SnSeO5 (C2/c, monoclinic) (at a pressure of 3 GPa) was studied in DFT (PBEsol), where its electron band mass equals 0.45 m0.
Within DFT (r2SCAN), PbCd4Te5 (R3m, rhombohedral) is found to have an electron band mass of 0.17 m0.
cubic SrSnO3 (Pm-3m, cubic) was studied in HSE03, where its electron band mass equals 0.23 m0.
Within vdW-DF-cx, Rb2LaLuTe4 (P2/m, monoclinic) (remark: doubtful) is found to have an electron band mass of 0.44 m0.
Ag2CdBr2I2 (P1, triclinic) was studied in r2SCAN+SOC, where its electron band mass equals 0.28 m0.
SiBr4 (I-43m) (at 1 GPa) was studied in DFT (r2SCAN), where its electron band mass equals 1.06 m0.
GeSe2 (I-42d, tetragonal) was studied in DFT (r2SCAN), where its electron band mass equals 0.66 m0.
Ag2VPO6 (C2/m) (+2% biaxial strain in the (100) plane, other dimensions held) was studied in DFT (PBEsol) (remark: doubtful), where its electron band mass equals 4.07 m0.
Within EV93, Hg3Cd2S5 (R3m, rhombohedral) (using the Pb3Cd2S5 cell parameters) (remark: doubtful: the gap is so narrow that the bands may be inverted) is found to have an electron band mass of 0.14 m0.
TeAsI (P21/m, monoclinic) (+2.4% (100) biaxial strain) was studied in rev-vdW-DF2 (remark: doubtful), where its electron band mass equals 0.18 m0.
Na2SrSe2 (P-3m1, trigonal) was studied in hybrid DFT (HSE06), where its electron band mass equals 0.24 m0.
Ca4HgTe4S (Immm, orthorhombic) was studied in DFT (LDA), where its electron band mass equals 0.73 m0.
CdPbF6 (R-3) was studied in r2SCAN+D3(BJ), where its electron band mass equals 0.39 m0.
MgTe (F-43m) was studied in BLYP, where its electron band mass equals 0.17 m0.
K2BaMnV2O8 (P-3m1) (+2% biaxial strain in the (11-20) plane, other dimensions held) was studied in DFT (PBEsol), where its electron band mass equals 1.64 m0.
Within DFT (PBEsol), Be2SSe (I-42d, tetragonal) (remark: doubtful) is found to have an electron band mass of 0.35 m0.